Calculated properties

bixbyite In2O3 [Ia-3], N on O's site, charge +3, spin 1, about C1 symmetry, nucleus: In with 5 O at 2.09 to 2.19 Å, 3.43 Å from the atom with the most spin | r2SCAN on HSE06 geometries | e²Qq/h of ¹¹⁵In: 292 MHz | integrated spin magnetization in the atom's Voronoi volume: 0.006 electrons
monoclinic IGZO (InGaZnO4) [P2/m, #10], vanadium substituting for gallium, Ga and Zn ordered in rows, charge +1, spin 1/2, about Cs symmetry, nucleus: In with 6 O at 2.14 to 2.22 Å, 3.63 Å from the atom with the most spin, mean of 2 alike | DD-PBE0 on HSE06 geometries (remark: the sign means little, as η is near 1) | e²Qq/h of ¹¹⁵In: 149 MHz